Computed values

Nb3Ru3Ir2 [Pmmm] by r²SCAN → E_f -0.41 eV atom⁻¹
C9H11N3O2 [Cc] by r2SCAN+rVV10 → E_f -0.09 eV atom⁻¹